Task: estimate the DFT-PBEsol result for monoclinic Ti$_{2}$IrRuSi$_{4}$ [Pm, no. 6].
Answer: density 7.548 g/cm³, mean distance to the nearest neighbour 2.409 Å, lattice constant a 4.695 Å, lattice constant b 3.863 Å, lattice constant c 6.086 Å and β of the conventional cell 92.33 °

Task: estimate the DFT-PBE result for orthorhombic GaInN$_{2}$ [Pmc2$_{1}$, no. 26].
Answer: density 6.398 g/cm³, mean distance to the nearest neighbour 2.023 Å, lattice constant a 3.382 Å, lattice constant b 5.915 Å, lattice constant c 5.516 Å and mean distance from the In site to its 4 nearest neighbours 2.173 Å

Task: estimate the DFT-PBE result for hexagonal Ag$_{2}$P [P6/mmm, no. 191].
Answer: density 7.653 g/cm³, mean distance to the nearest neighbour 2.742 Å, lattice constant a 4.734 Å, lattice constant c 2.758 Å and mean distance from the P site to its 14 nearest neighbours 3.018 Å

Task: estimate the DFT-r2SCAN result for LiInSe2 [P-4m2].
Answer: density 4.454 g/cm³, mean distance to the nearest neighbour 2.551 Å, lattice constant a 4.151 Å, lattice constant c 6.052 Å and mean distance from the Li site to its 4 nearest neighbours 2.534 Å
Experiment gives LiInSe2 (orthorhombic, Pna21) a density of 4.47 g/cm³.